Simulation summary

compound, system, theory, remark, ⁷⁵As A-tensor principal value closest to zero [MHz], ⁷⁵As hyperfine principal component A2 (ordered by magnitude) [MHz], largest-magnitude principal value of the ⁷⁵As hyperfine tensor [MHz]
zinc blende gallium arsenide, "Si at the As position adjacent to a missing Ga atom, charge -1, spin 1/2, about Cs symmetry, nucleus: As with 3 Ga at 2.46 Å, with the most spin", HSE06 hybrid DFT, this charge is never the stable one; the isotropic part lacks core polarization; in a test radical the isotropic part was over 25% off the all-electron value, 116, 118, 696